Computed values

HSE06 gives C substituting for O paired with Y substituting for Hf in HfZrO4 (Pc) (atomically ordered alloy, global-minimum geometry for each charge state q) (remark: its two charges lie on unlike sites or axes; a charge isn't stable at this strain; not checked against measurements) a transition level above the valence band top at +2% biaxial strain in the (001) plane (+1/-1) of 3.471 eV.
r2SCAN predicts that Ag substituting for Zn in inverse spinel Zn2SnO4 (P4_122) (4a site, CN = 6 (O), d_avg = 2.13 Å) (remark: this charge state isn't settled) has a distance from the Ag atom to its nearest neighbour, O (charge -1) of 2.29 Å and a displacement of the Ag atom from the lattice site (charge -1) of 0.15 Å.
PBEsol on HSE06 geometries predicts that Al substituting for Ge paired with Ga substituting for Ge in rutile GeO2 (charge 0, spin 1, about Cs symmetry, nucleus: O with 2 Ge at 1.86 to 1.88 Å and 1 Al at 1.87 Å, 2.62 Å from the atom with the most spin, mean of 2 alike) (remark: not a gapped ground state in this method) has an isotropic ¹⁷O hyperfine coupling a of -1.67 MHz, an axial ¹⁷O hyperfine coupling b (A∥ = a + 2b) of -4.64 MHz, a quadrupole coupling eQVzz/h of ¹⁷O of 5.49 MHz and a net spin on the atom (in its Voronoi cell) of 0.057 electrons.
r2SCAN gives Hf0.5Zr0.5O2:(Y,Ta) in the polar Pca2₁ phase, on 6.25% and 6.25% of cation sites respectively ((001) film, +2% biaxial strain, Hf14Zr14Y2Ta2O64 SQS cell, homogeneous polarization switching via the tetragonal phase) (remark: not checked against measurements; the tetragonal structure is no minimum here, so the path may pass by others) an energy of the reversed state relative to the start, with the dopants left in place of -4.6 meV per formula unit and a spontaneous polarization (half the charge switched along c) of 41.2 μC/cm².
binary-encounter-Bethe (BEB) theory on G0W0 levels//ωB97X-D3(BJ) gives gaseous Sc(NEtMe)2(OH) (name: bis(ethylmethylamido)(hydroxo)scandium) (remark: not checked against measurements) a total electron-impact ionization cross section at 50 eV of 28.3 Å², a total electron-impact ionization cross section at 70 eV of 29.9 Å², a total electron-impact ionization cross section at 100 eV of 29.1 Å², a total electron-impact ionization cross section at 200 eV of 23.2 Å², a total electron-impact ionization cross section at 500 eV of 13.6 Å² and a total electron-impact ionization cross section at 1000 eV of 8.26 Å².
RPBE ΔSCF on r²SCAN+rVV10 geometries gives a surface Pt atom (bonded to 9 Pt, and to W of the adsorbate; 0.1 Å above the adsorbate-free surface's top heavy atom; Pt-Pt 2.74 to 2.86 Å, Pt-adsorbate W 2.89 Å) beside the adsorbed product of the step W(CO)5* → W(CO)4* + CO* (earlier: W(CO)6 dissociates at its bond to CO) on Pt(111) (clean surface) (at a coverage of 0.94/nm²) (remark: its lab check passed, but had no case like this; the program warned about the relaxation's electronic state; the product may have lower forms) a core-level Pt 4f7/2 binding energy (from the Fermi level, calibrated to one measured line) of 70.86 eV and a core-level Pt 4f7/2 binding-energy shift (relative to the substrate's own line) of -0.20 eV.
r²SCAN+rVV10 gives a loss peak (mostly the O-H stretch of hydrogen-bonded OH bonded to Si) in the infrared difference spectrum (after less before, reacting groups only, field normal to the surface, 20 cm-1 line width) of the step O-HfCl3* + N2H4 → O-HfCl2(NHNH2)* + HCl (earlier: HfCl4 binds at O-H and loses Cl as HCl) on Q³ α-cristobalite SiO2(101) surface (4.9 SiOH nm⁻²) (1.6 nm² per periodic cell) (remark: not checked against measurements; the product may have lower forms) an infrared intensity lost (per cell, as that of one line of the same height) of 110 km/mol.
r²SCAN molecular dynamics predicts that one impact of a neutral 15 eV Ar atom on bare a-Al2O3 (polar angle 0°, aim offset 0.1 Å from the middle of the largest open gap between the top atoms, incoming line 0.60 Å from O (1.6 Å below top) and 1.78 Å from Al (1.7 Å below top), 0 K substrate) (remark: one trajectory, not a mean; a learned potential made the glass) has a greatest depth of the Ar (below the host's highest atom, negative above it) of 1.04 Å, a closest approach of the projectile to any Al atom of 2.23 Å, a closest approach of the projectile to any O atom of 1.84 Å, a greatest recoil energy of any of the slab's Al atoms of 0.70 eV and a greatest recoil energy of any of the slab's O atoms of 4.66 eV.